According to GGA-PBEsol, Cs$_{2}$NaMnF$_{6}$ [No. 225] has a density of states within about 0.2 eV of the Fermi level of 0.493 states/eV per atom, a spin polarisation near the Fermi level of 100 % and a largest spin moment on one atom of 3.638 μB.
At the r²SCAN level, LaPd2Sb2 [P4/nmm] (+1% biaxial strain in the (100) plane, other dimensions held) shows a density of states within about 0.2 eV of the Fermi level of 0.363 states/eV per atom, an energy relative to the unstrained cell of 3.092 meV/atom and a mean in-plane stress, positive in tension of 2.096 GPa.
According to rVV10, ScNbPb$_{2}$F$_{6}$ [No. 38] (remark: doubtful) has a density of states within about 0.2 eV of the Fermi level of 0.477 states/eV per atom.
According to rev-vdW-DF2, TaSbBr [No. 156] (remark: doubtful) has a density of states within about 0.2 eV of the Fermi level of 0.509 states/eV per atom.
At the GGA-PBE level, Nb$_{2}$Zr$_{2}$N$_{3}$ [No. 139] (uniaxial strain ε = +3.6% along [110]) shows a density of states within about 0.2 eV of the Fermi level of 0.468 states/eV per atom, an energy relative to the unstrained cell of 14.84 meV/atom and a uniaxial stress, positive in tension of 10.33 GPa.
According to GGA-PBE, ZrNiAl [P-62m] (+2% biaxial strain in the (11-20) plane) has a density of states within about 0.2 eV of the Fermi level of 0.571 states/eV per atom and a mean in-plane stress, positive in tension of 3.981 GPa.
At the DFT-LDA level, MoZrN2 [P-6m2] (on the lattice of HfZrN2) shows a density of states within about 0.2 eV of the Fermi level of 0.670 states/eV per atom.
According to GGA-PBE, an isolated sheet of tantalum(IV) sulfide (keeping the TaSe$_{2}$ lattice) has a density of states within about 0.2 eV of the Fermi level of 0.857 states/eV per atom.
According to r²SCAN, an isolated sheet of ordered NbSe$_{0.5}$Te$_{1.5}$ has a density of states within about 0.2 eV of the Fermi level of 0.684 states/eV per atom.
At the AM05 level, L12 HfRh$_{3}$ ((001) in-plane biaxial strain of -3.6%, no out-of-plane cell relaxation) shows a density of states within about 0.2 eV of the Fermi level of 0.796 states/eV per atom, a mean Fermi velocity of 4.751 10⁵ m/s, an energy relative to the unstrained cell of 74.27 meV/atom and a mean in-plane stress, positive in tension of -24.65 GPa.
According to GGA-PBE, rock-salt lanthanum monotelluride [No. 225] ((110) in-plane biaxial strain of +1.5%, no out-of-plane cell relaxation) has a density of states within about 0.2 eV of the Fermi level of 0.768 states/eV per atom and a mean Fermi velocity of 5.827 10⁵ m/s.
At the r²SCAN level, PbSrNb2O6 [P4/mmm] shows a density of states within about 0.2 eV of the Fermi level of 0.312 states/eV per atom.
According to GGA-PBE, TiCoGe [No. 189] has a density of states within about 0.2 eV of the Fermi level of 0.805 states/eV per atom, a spin polarisation near the Fermi level of 11.98 % and a largest spin moment on one atom of 0.275 μB.
According to revPBE, PtNiAl3 [P3m1] has a density of states within about 0.2 eV of the Fermi level of 0.213 states/eV per atom.
According to r²SCAN, Ru3Cu3Al2 [R-3m] has a density of states within about 0.2 eV of the Fermi level of 0.666 states/eV per atom.
At the LAK level, HgZrH$_{6}$ [No. 166] shows a density of states within about 0.2 eV of the Fermi level of 0.212 states/eV per atom.